Calculated properties

crystal, space group, theory, average hole effective mass [m_0]
GeSiAs2, "R3m, rhombohedral", "r2SCAN+rVV10, without spin-orbit coupling, averaged at 300 K, over all directions", 0.27
ScSnS3, R-3, "r2SCAN+rVV10, without spin-orbit coupling, averaged at 300 K, over all directions", 0.95
ZrSeS, "P3m1, trigonal", "r2SCAN+rVV10, without spin-orbit coupling, averaged at 300 K, over all directions", 0.58
Cd2AsBr, "I-42d, tetragonal", "r2SCAN+rVV10, averaged at 300 K", 1.05